First-principles data

[LAK + Boltzmann transport with a constant mean free path] LiMgPdSb (F-43m), relaxed using the r2SCAN functional (remark: not checked against measurements; the lattice has imaginary phonons at 295 K in one or more functionals): transverse orbital magnetoresistance ratio averaged over three axes for field times mean free path of 100 T nm = 3.2 %, transverse orbital magnetoresistance ratio averaged over three axes for field times mean free path of 1000 T nm = 110 %, orbital Δρ/ρ (B ∥ I, three-axis average, Bℓ = 100 T nm) = 2.7 %, orbital Δρ/ρ (B ∥ I, three-axis average, Bℓ = 1000 T nm) = 33 %
[r2SCAN + spin-orbit coupling + Boltzmann transport with a constant mean free path] BaAl2Si2 (Cmcm), r2SCAN-relaxed structure, a < c < b (remark: not checked against measurements): transverse orbital magnetoresistance ratio averaged over three axes for field times mean free path of 100 T nm = 3.9 %, transverse orbital magnetoresistance ratio averaged over three axes for field times mean free path of 1000 T nm = 92 %, orbital Δρ/ρ (B ∥ I, three-axis average, Bℓ = 100 T nm) = 1.2 %, orbital Δρ/ρ (B ∥ I, three-axis average, Bℓ = 1000 T nm) = 12 %
[HSE06 + Boltzmann transport with a constant mean free path] Al5Mo (R-3c), r2SCAN structure (remark: not checked against measurements): transverse orbital magnetoresistance ratio averaged over three axes for field times mean free path of 100 T nm = 1.9 %, transverse orbital magnetoresistance ratio averaged over three axes for field times mean free path of 1000 T nm = 32 %, orbital Δρ/ρ (B ∥ I, three-axis average, Bℓ = 100 T nm) = 0.87 %, orbital Δρ/ρ (B ∥ I, three-axis average, Bℓ = 1000 T nm) = 17 %
[HSE06 + Boltzmann transport with a constant mean free path] Zr5AgPb3 (P63/mcm), relaxed using the r2SCAN functional (remark: not checked against measurements): transverse orbital magnetoresistance ratio averaged over three axes for field times mean free path of 100 T nm = 4.7 %, transverse orbital magnetoresistance ratio averaged over three axes for field times mean free path of 1000 T nm = 95 %, orbital Δρ/ρ (B ∥ I, three-axis average, Bℓ = 100 T nm) = 2.6 %, orbital Δρ/ρ (B ∥ I, three-axis average, Bℓ = 1000 T nm) = 38 %
[HSE06 + Boltzmann transport with a constant mean free path] BaAu5 (P6/mmm), relaxed using the r2SCAN functional (remark: not checked against measurements): transverse orbital magnetoresistance ratio averaged over three axes for field times mean free path of 100 T nm = 3.3 %, transverse orbital magnetoresistance ratio averaged over three axes for field times mean free path of 1000 T nm = 67 %, orbital Δρ/ρ (B ∥ I, three-axis average, Bℓ = 100 T nm) = 1.7 %, orbital Δρ/ρ (B ∥ I, three-axis average, Bℓ = 1000 T nm) = 27 %
[r2SCAN + Boltzmann transport with a constant mean free path] L12 YPd3, relaxed using the r2SCAN functional (remark: not checked against measurements): transverse orbital magnetoresistance ratio averaged over three axes for field times mean free path of 100 T nm = 0.24 %, transverse orbital magnetoresistance ratio averaged over three axes for field times mean free path of 1000 T nm = 14 %, orbital Δρ/ρ (B ∥ I, three-axis average, Bℓ = 100 T nm) = 0.19 %, orbital Δρ/ρ (B ∥ I, three-axis average, Bℓ = 1000 T nm) = 10 %
[r2SCAN + Boltzmann transport with a constant mean free path] LiSrGe2 (Pnma), r2SCAN-optimized geometry with lattice parameters b < a < c (remark: not checked against measurements): transverse orbital magnetoresistance ratio averaged over three axes for field times mean free path of 100 T nm = 0.73 %, transverse orbital magnetoresistance ratio averaged over three axes for field times mean free path of 1000 T nm = 37 %, orbital Δρ/ρ (B ∥ I, three-axis average, Bℓ = 100 T nm) = 0.42 %, orbital Δρ/ρ (B ∥ I, three-axis average, Bℓ = 1000 T nm) = 13 %
[LAK + Boltzmann transport with a constant mean free path] YIr3B2 (P6/mmm), relaxed using the r2SCAN functional (remark: not checked against measurements): transverse orbital magnetoresistance ratio averaged over three axes for field times mean free path of 100 T nm = 1.6 %, transverse orbital magnetoresistance ratio averaged over three axes for field times mean free path of 1000 T nm = 46 %, orbital Δρ/ρ (B ∥ I, three-axis average, Bℓ = 100 T nm) = 0.68 %, orbital Δρ/ρ (B ∥ I, three-axis average, Bℓ = 1000 T nm) = 12 %
[r2SCAN + spin-orbit coupling + Boltzmann transport with a constant mean free path] L12 TaIr3, relaxed using the r2SCAN functional (remark: not checked against measurements): transverse orbital magnetoresistance ratio averaged over three axes for field times mean free path of 100 T nm = 0.36 %, transverse orbital magnetoresistance ratio averaged over three axes for field times mean free path of 1000 T nm = 22 %, orbital Δρ/ρ (B ∥ I, three-axis average, Bℓ = 100 T nm) = 0.027 %, orbital Δρ/ρ (B ∥ I, three-axis average, Bℓ = 1000 T nm) = 0.67 %
[r2SCAN + spin-orbit coupling + Boltzmann transport with a constant mean free path] Nb2Se3 (P21/m), r2SCAN structure, axes b < a < c (remark: not checked against measurements): transverse orbital magnetoresistance ratio averaged over three axes for field times mean free path of 100 T nm = 3.1 %, transverse orbital magnetoresistance ratio averaged over three axes for field times mean free path of 1000 T nm = 80 %, orbital Δρ/ρ (B ∥ I, three-axis average, Bℓ = 100 T nm) = 1.5 %, orbital Δρ/ρ (B ∥ I, three-axis average, Bℓ = 1000 T nm) = 30 %
[HSE06 + Boltzmann transport with a constant mean free path] SrPb3 (Pm-3m), relaxed using the r2SCAN functional (remark: not checked against measurements; the lattice has imaginary phonons at 295 K in one or more functionals): transverse orbital magnetoresistance ratio averaged over three axes for field times mean free path of 100 T nm = 7.4 %, transverse orbital magnetoresistance ratio averaged over three axes for field times mean free path of 1000 T nm = 150 %, orbital Δρ/ρ (B ∥ I, three-axis average, Bℓ = 100 T nm) = 2.5 %, orbital Δρ/ρ (B ∥ I, three-axis average, Bℓ = 1000 T nm) = 22 %
[r2SCAN + spin-orbit coupling + Boltzmann transport with a constant mean free path] ThSi2-type BaGe2, relaxed using the r2SCAN functional (remark: not checked against measurements): transverse orbital magnetoresistance ratio averaged over three axes for field times mean free path of 100 T nm = 3.2 %, transverse orbital magnetoresistance ratio averaged over three axes for field times mean free path of 1000 T nm = 76 %, orbital Δρ/ρ (B ∥ I, three-axis average, Bℓ = 100 T nm) = 1.5 %, orbital Δρ/ρ (B ∥ I, three-axis average, Bℓ = 1000 T nm) = 26 %